Calculated properties

RPBE ΔSCF on r²SCAN+rVV10 geometries gives an F atom (bonded to Ta, and to Al of the surface) of intact adsorbed TaF5 on bare RuAl(110) (coverage 1.00 per nm²) (remark: not checked against measurements) a ΔEB(F 1s) + Φ(adsorbate-free surface), relative to the average over 5 F bonded to Ta in gaseous TaF₅ of -3.66 eV.